Nb2VSe4 (C2/m, #12), (20-1) surface plane, terminated by Se over Se and Nb by r2SCAN meta-GGA => surface energy per unit area 0.3 J/m^2
C16H12MnN2O4 (P-1, #2), (011) surface plane, terminated by NH over H (out of CH), C, C, 2 C (out of C2H) and H by r²SCAN+rVV10 => surface energy per unit area 0.3 J/m^2
Ca5Zn2In (I4/mcm, #140), (001) surface plane, terminated by half a layer of In over 2 Ca by r2SCAN meta-GGA => surface energy per unit area 0.7 J/m^2
barium hexafluoronickelate(IV) (R-3m, #166), (01-12) surface plane, terminated by F over 2 F by r²SCAN+U => surface energy per unit area 0.6 J/m^2